First-principles data

rev-vdW-DF2 run on ZnF adsorbed on the Pt(111) surface finished: closest Zn(ads)–Pt(surf) contact = 2.59 Å, d(Zn–F) in the adsorbate = 1.76 Å